{"compound": "C2H6 adsorbed on Mo(110)", "method": "rev-vdW-DF2", "remark": "this method missed its lab check on binding energies", "adsorption Gibbs free energy ΔG_ads(T, p) at T = 200 °C and p = 10 Pa, harmonic approximation [eV]": 0.70, "adsorption Gibbs free energy ΔG_ads(T, p) at T = 300 °C and p = 10 Pa, harmonic approximation [eV]": 0.89, "adsorption Gibbs free energy ΔG_ads(T, p) at T = 400 °C and p = 10 Pa, harmonic approximation [eV]": 1.08}
{"compound": "cod adsorbed on Ir(211)", "system": "cod: 1,5-cyclooctadiene", "method": "RPBE//rev-vdW-DF2", "remark": "the same calculation in rev-vdW-DF2 missed its lab check on binding energies", "adsorption Gibbs free energy ΔG_ads(T, p) at T = 200 °C and p = 10 Pa, harmonic approximation [eV]": -0.06, "adsorption Gibbs free energy ΔG_ads(T, p) at T = 300 °C and p = 10 Pa, harmonic approximation [eV]": 0.24, "adsorption Gibbs free energy ΔG_ads(T, p) at T = 400 °C and p = 10 Pa, harmonic approximation [eV]": 0.53}
{"compound": "Rh(111) with adsorbed CF₂O", "method": "rev-vdW-DF2", "remark": "this method missed its lab check on binding energies", "adsorption Gibbs free energy ΔG_ads(T, p) at T = 200 °C and p = 10 Pa, harmonic approximation [eV]": 0.70, "adsorption Gibbs free energy ΔG_ads(T, p) at T = 300 °C and p = 10 Pa, harmonic approximation [eV]": 0.96, "adsorption Gibbs free energy ΔG_ads(T, p) at T = 400 °C and p = 10 Pa, harmonic approximation [eV]": 1.22}
{"compound": "RuF3 adsorbed on Ru/Si-terminated CsCl-type RuSi(110)", "method": "RPBE//rev-vdW-DF2", "remark": "the same calculation in rev-vdW-DF2 missed its lab check on binding energies", "adsorption Gibbs free energy ΔG_ads(T, p) at T = 200 °C and p = 10 Pa, harmonic approximation [eV]": -1.13, "adsorption Gibbs free energy ΔG_ads(T, p) at T = 300 °C and p = 10 Pa, harmonic approximation [eV]": -0.82, "adsorption Gibbs free energy ΔG_ads(T, p) at T = 400 °C and p = 10 Pa, harmonic approximation [eV]": -0.51}
{"compound": "PH₃ on Si-terminated MnP-type RhSi(011), axes b < a < c", "method": "optB88-vdW//rev-vdW-DF2", "remark": "the same calculation in rev-vdW-DF2 missed its lab check on binding energies", "adsorption Gibbs free energy ΔG_ads(T, p) at T = 200 °C and p = 10 Pa, harmonic approximation [eV]": 0.13, "adsorption Gibbs free energy ΔG_ads(T, p) at T = 300 °C and p = 10 Pa, harmonic approximation [eV]": 0.37, "adsorption Gibbs free energy ΔG_ads(T, p) at T = 400 °C and p = 10 Pa, harmonic approximation [eV]": 0.60}
{"compound": "Ru(cymene)(tmm) adsorbed on Ru(0001)", "system": "cymene: p-cymene, tmm: trimethylenemethane", "method": "rev-vdW-DF2", "remark": "this method missed its lab check on binding energies", "adsorption Gibbs free energy ΔG_ads(T, p) at T = 200 °C and p = 10 Pa, harmonic approximation [eV]": -0.45, "adsorption Gibbs free energy ΔG_ads(T, p) at T = 300 °C and p = 10 Pa, harmonic approximation [eV]": -0.15, "adsorption Gibbs free energy ΔG_ads(T, p) at T = 400 °C and p = 10 Pa, harmonic approximation [eV]": 0.14}
{"compound": "MoO₂Cl₂(ads) on β-Mo₂N(001) (Mo/N-term.)", "method": "optB88-vdW//rev-vdW-DF2", "remark": "the same calculation in rev-vdW-DF2 missed its lab check on binding energies", "adsorption Gibbs free energy ΔG_ads(T, p) at T = 200 °C and p = 10 Pa, harmonic approximation [eV]": -3.95, "adsorption Gibbs free energy ΔG_ads(T, p) at T = 300 °C and p = 10 Pa, harmonic approximation [eV]": -3.65, "adsorption Gibbs free energy ΔG_ads(T, p) at T = 400 °C and p = 10 Pa, harmonic approximation [eV]": -3.35}
{"compound": "cyclo[CH2CH2CH2CHCH] adsorbed on N-terminated ε-TaN(10-11)", "method": "optB88-vdW//rev-vdW-DF2", "remark": "the same calculation in rev-vdW-DF2 missed its lab check on binding energies", "adsorption Gibbs free energy ΔG_ads(T, p) at T = 200 °C and p = 10 Pa, harmonic approximation [eV]": -0.65, "adsorption Gibbs free energy ΔG_ads(T, p) at T = 300 °C and p = 10 Pa, harmonic approximation [eV]": -0.36, "adsorption Gibbs free energy ΔG_ads(T, p) at T = 400 °C and p = 10 Pa, harmonic approximation [eV]": -0.08}
{"compound": "AlH₂(N(CH₃)₂) adsorbed on Al/Sc-terminated Al₃Sc(111)", "method": "r2SCAN+rVV10//rev-vdW-DF2", "remark": "the same calculation in rev-vdW-DF2 missed its lab check on binding energies", "adsorption Gibbs free energy ΔG_ads(T, p) at T = 200 °C and p = 10 Pa, harmonic approximation [eV]": -0.80, "adsorption Gibbs free energy ΔG_ads(T, p) at T = 300 °C and p = 10 Pa, harmonic approximation [eV]": -0.52, "adsorption Gibbs free energy ΔG_ads(T, p) at T = 400 °C and p = 10 Pa, harmonic approximation [eV]": -0.25}
{"compound": "Al(acac)I2 adsorbed on Al/Ir-terminated IrAl(110)", "system": "acac: acetylacetonate", "method": "rev-vdW-DF2", "remark": "this method missed its lab check on binding energies; some starts fell apart, so it may be short-lived", "adsorption Gibbs free energy ΔG_ads(T, p) at T = 200 °C and p = 10 Pa, harmonic approximation [eV]": -0.84, "adsorption Gibbs free energy ΔG_ads(T, p) at T = 300 °C and p = 10 Pa, harmonic approximation [eV]": -0.50, "adsorption Gibbs free energy ΔG_ads(T, p) at T = 400 °C and p = 10 Pa, harmonic approximation [eV]": -0.16}
{"compound": "RuF₄* on Al-terminated RuAl(100)", "method": "RPBE//rev-vdW-DF2", "remark": "the same calculation in rev-vdW-DF2 missed its lab check on binding energies", "adsorption Gibbs free energy ΔG_ads(T, p) at T = 200 °C and p = 10 Pa, harmonic approximation [eV]": -5.63, "adsorption Gibbs free energy ΔG_ads(T, p) at T = 300 °C and p = 10 Pa, harmonic approximation [eV]": -5.33, "adsorption Gibbs free energy ΔG_ads(T, p) at T = 400 °C and p = 10 Pa, harmonic approximation [eV]": -5.03}
{"compound": "AlH2(Me-amd) adsorbed on Al/Ni-terminated NiAl(110)", "system": "Me-amd: N,N'-dimethylacetamidinate", "method": "r2SCAN+rVV10//rev-vdW-DF2", "remark": "the same calculation in rev-vdW-DF2 missed its lab check on binding energies", "adsorption Gibbs free energy ΔG_ads(T, p) at T = 200 °C and p = 10 Pa, harmonic approximation [eV]": -1.27, "adsorption Gibbs free energy ΔG_ads(T, p) at T = 300 °C and p = 10 Pa, harmonic approximation [eV]": -1.00, "adsorption Gibbs free energy ΔG_ads(T, p) at T = 400 °C and p = 10 Pa, harmonic approximation [eV]": -0.73}
{"compound": "tmeda adsorbed on Al/Co-terminated CoAl(110)", "system": "tmeda: tetramethylethylenediamine", "method": "r2SCAN+rVV10//rev-vdW-DF2", "remark": "the same calculation in rev-vdW-DF2 missed its lab check on binding energies; the slab's lower magnetic state isn't used", "adsorption Gibbs free energy ΔG_ads(T, p) at T = 200 °C and p = 10 Pa, harmonic approximation [eV]": 0.08, "adsorption Gibbs free energy ΔG_ads(T, p) at T = 300 °C and p = 10 Pa, harmonic approximation [eV]": 0.38, "adsorption Gibbs free energy ΔG_ads(T, p) at T = 400 °C and p = 10 Pa, harmonic approximation [eV]": 0.67}
{"compound": "TiCpCl3 adsorbed on Al-terminated γ-TiAl(110)", "method": "optB88-vdW//rev-vdW-DF2", "remark": "the same calculation in rev-vdW-DF2 missed its lab check on binding energies", "adsorption Gibbs free energy ΔG_ads(T, p) at T = 200 °C and p = 10 Pa, harmonic approximation [eV]": 0.21, "adsorption Gibbs free energy ΔG_ads(T, p) at T = 300 °C and p = 10 Pa, harmonic approximation [eV]": 0.46, "adsorption Gibbs free energy ΔG_ads(T, p) at T = 400 °C and p = 10 Pa, harmonic approximation [eV]": 0.71}
{"compound": "CH₃CH₂CH₃* on Si-terminated NbSi₂(10-12)", "method": "r2SCAN+rVV10//rev-vdW-DF2", "remark": "the same calculation in rev-vdW-DF2 missed its lab check on binding energies", "adsorption Gibbs free energy ΔG_ads(T, p) at T = 200 °C and p = 10 Pa, harmonic approximation [eV]": 0.76, "adsorption Gibbs free energy ΔG_ads(T, p) at T = 300 °C and p = 10 Pa, harmonic approximation [eV]": 0.97, "adsorption Gibbs free energy ΔG_ads(T, p) at T = 400 °C and p = 10 Pa, harmonic approximation [eV]": 1.18}
{"compound": "BH₂N(C(CH₃)(NCH₃))(CH₃)/Cu(111)", "method": "optB88-vdW//rev-vdW-DF2", "remark": "the same calculation in rev-vdW-DF2 missed its lab check on binding energies", "adsorption Gibbs free energy ΔG_ads(T, p) at T = 200 °C and p = 10 Pa, harmonic approximation [eV]": 0.27, "adsorption Gibbs free energy ΔG_ads(T, p) at T = 300 °C and p = 10 Pa, harmonic approximation [eV]": 0.58, "adsorption Gibbs free energy ΔG_ads(T, p) at T = 400 °C and p = 10 Pa, harmonic approximation [eV]": 0.88}
{"compound": "PH₃* on Si-terminated CoSi₂(111)", "method": "optB88-vdW//rev-vdW-DF2", "remark": "the same calculation in rev-vdW-DF2 missed its lab check on binding energies", "adsorption Gibbs free energy ΔG_ads(T, p) at T = 200 °C and p = 10 Pa, harmonic approximation [eV]": 0.10, "adsorption Gibbs free energy ΔG_ads(T, p) at T = 300 °C and p = 10 Pa, harmonic approximation [eV]": 0.35, "adsorption Gibbs free energy ΔG_ads(T, p) at T = 400 °C and p = 10 Pa, harmonic approximation [eV]": 0.59}
{"compound": "MoBr₃(ads) on Si-terminated MoSi₂(112), tetragonal phase", "method": "rev-vdW-DF2", "remark": "this method missed its lab check on binding energies", "adsorption Gibbs free energy ΔG_ads(T, p) at T = 200 °C and p = 10 Pa, harmonic approximation [eV]": -3.67, "adsorption Gibbs free energy ΔG_ads(T, p) at T = 300 °C and p = 10 Pa, harmonic approximation [eV]": -3.38, "adsorption Gibbs free energy ΔG_ads(T, p) at T = 400 °C and p = 10 Pa, harmonic approximation [eV]": -3.09}
{"compound": "cyclo[C(CH₂)CHCHCHCH] adsorbed on δ-phase Ni₂Si(100) with Ni termination (axes b < a < c)", "method": "r2SCAN+rVV10//rev-vdW-DF2", "remark": "the same calculation in rev-vdW-DF2 missed its lab check on binding energies", "adsorption Gibbs free energy ΔG_ads(T, p) at T = 200 °C and p = 10 Pa, harmonic approximation [eV]": -1.69, "adsorption Gibbs free energy ΔG_ads(T, p) at T = 300 °C and p = 10 Pa, harmonic approximation [eV]": -1.40, "adsorption Gibbs free energy ΔG_ads(T, p) at T = 400 °C and p = 10 Pa, harmonic approximation [eV]": -1.12}
{"compound": "Hdmap adsorbed on Ni/Si-terminated NiSi(010) (axes b < a < c)", "system": "Hdmap: 1-dimethylamino-2-propanol", "method": "rev-vdW-DF2", "remark": "this method missed its lab check on binding energies", "adsorption Gibbs free energy ΔG_ads(T, p) at T = 200 °C and p = 10 Pa, harmonic approximation [eV]": 0.09, "adsorption Gibbs free energy ΔG_ads(T, p) at T = 300 °C and p = 10 Pa, harmonic approximation [eV]": 0.38, "adsorption Gibbs free energy ΔG_ads(T, p) at T = 400 °C and p = 10 Pa, harmonic approximation [eV]": 0.68}
{"compound": "CH4 adsorbed on Si-terminated ZrSi2(021) (axes c < a < b)", "method": "optB88-vdW//rev-vdW-DF2", "remark": "the same calculation in rev-vdW-DF2 missed its lab check on binding energies", "adsorption Gibbs free energy ΔG_ads(T, p) at T = 200 °C and p = 10 Pa, harmonic approximation [eV]": 0.62, "adsorption Gibbs free energy ΔG_ads(T, p) at T = 300 °C and p = 10 Pa, harmonic approximation [eV]": 0.77, "adsorption Gibbs free energy ΔG_ads(T, p) at T = 400 °C and p = 10 Pa, harmonic approximation [eV]": 0.91}
{"compound": "Al-terminated Al₃Ti(110) slab carrying adsorbed Al(CH₃CH(CH₃)O)I2", "method": "RPBE//rev-vdW-DF2", "remark": "the same calculation in rev-vdW-DF2 missed its lab check on binding energies", "adsorption Gibbs free energy ΔG_ads(T, p) at T = 200 °C and p = 10 Pa, harmonic approximation [eV]": -0.05, "adsorption Gibbs free energy ΔG_ads(T, p) at T = 300 °C and p = 10 Pa, harmonic approximation [eV]": 0.25, "adsorption Gibbs free energy ΔG_ads(T, p) at T = 400 °C and p = 10 Pa, harmonic approximation [eV]": 0.55}
{"compound": "SiHCl₃ adsorbate on a Si/Ti-terminated (131) slab of C54-type TiSi₂ (bulk axes a < b < c)", "method": "rev-vdW-DF2", "remark": "this method missed its lab check on binding energies", "adsorption Gibbs free energy ΔG_ads(T, p) at T = 200 °C and p = 10 Pa, harmonic approximation [eV]": 0.26, "adsorption Gibbs free energy ΔG_ads(T, p) at T = 300 °C and p = 10 Pa, harmonic approximation [eV]": 0.50, "adsorption Gibbs free energy ΔG_ads(T, p) at T = 400 °C and p = 10 Pa, harmonic approximation [eV]": 0.74}
{"compound": "CO₂ adsorbed on the Hf/N termination of HfN(100)", "method": "r2SCAN+rVV10//rev-vdW-DF2", "remark": "the same calculation in rev-vdW-DF2 missed its lab check on binding energies; the program warned about an electronic state", "adsorption Gibbs free energy ΔG_ads(T, p) at T = 200 °C and p = 10 Pa, harmonic approximation [eV]": -0.99, "adsorption Gibbs free energy ΔG_ads(T, p) at T = 300 °C and p = 10 Pa, harmonic approximation [eV]": -0.75, "adsorption Gibbs free energy ΔG_ads(T, p) at T = 400 °C and p = 10 Pa, harmonic approximation [eV]": -0.51}